{"compound": "fluorine-modified monoclinic HfO2(-111) (formerly bare, O substituted by 2 F, 0.8 per nm²)", "system": "recoil ejection of F from the surface, F knocked outward at 0° to the surface normal, no atom higher, 3 F-Hf bonds to the substrate, 1.31 nm² supercell at 0 K", "method": "PBEsol on r²SCAN geometries", "remark": "not checked against measurements", "energy to remove a neutral F atom to infinity without relaxation [eV]": 7.23}
{"compound": "Si(100)-(2×1), with one H on each dimer atom, then modified (added HF: 2.5 per nm²)", "system": "recoil ejection of F from the surface, kick along the outward normal to the F atom, which has 1 F-Si bond to the surface and is outermost, 1.18 nm² cell at 0 K", "method": "r2SCAN meta-GGA", "remark": "this method missed its lab check on differences between elements' cohesive energies", "energy to remove a neutral F atom to infinity without relaxation [eV]": 6.64}